Computed values

Task: estimate the GLLB-SC result for Ba2TiSnO6 [P4/mmm] (+5.4% shear strain between [001] and [110]).
Answer: electron effective mass 0.45 electron masses

Q: What does LDA give for monoclinic SbGaO3 [Cm]?
A: The electron effective mass is 0.40 electron masses.

Task: estimate the HSE12s result for CaCu2Te2 [P-3m1].
Answer: electron effective mass 0.38 electron masses

Q: What does PBEsol give for rhombohedral AgRuF6 [R-3] (remark: doubtful)?
A: The electron effective mass is 1.42 electron masses.